Calculated properties

As measured, AuSn (P63/mmc) has a formation enthalpy of -30.5 kJ/mol (hexagonal, 298 K). rev-vdW-DF2 gives δ-AuSn an energy of formation of -0.2 eV/atom.
r2SCANh gives Bi5Fe2O12 [P1] an energy of formation of -1.3 eV/atom.